Computed values

r2SCAN on r2SCAN+rVV10 geometries gives an N atom (bonded to 2 C and Ti, and to Si of the surface) of intact adsorbed Ti(NMe2)4 on a-Si3N4 surface at coverages of 4.3 nm⁻² for NH2 and 4.3 nm⁻² for NH (coverage 0.86 per nm²) (remark: one small patch, and a learned potential made the glass; the surface is metastable, as it has a lower form; partly dissociated, with a bond stretched by over 18%; a bond of the surface opens) an atoms-in-molecules (AIM) charge on N in the ground state of -1.51 e, a q_Bader(N) with the core hole (hole charge included) of -1.32 e and an increase in the adsorbate's Bader electron population with the core hole (an overestimate of the charge transfer) of 0.17.